1. V9Nb2 (space group C2/m), at a pressure of 6 GPa: r2SCAN density of states within about 0.4 eV of the Fermi level 1.485 states/eV per atom
2. V5Ru3 (space group P4/mmm), +2.25% biaxial strain parallel to (001): vdW-DF3-opt2 density of states within about 0.2 eV of the Fermi level 1.168 states/eV per atom
3. Re3HfS4Te4 (space group R3m): r2SCAN energy of formation -0.59 eV/atom
4. HfMnC (space group P-62m), -0.8% biaxial strain parallel to (0001): r2SCAN strain normal to the (0001) plane 0.417 %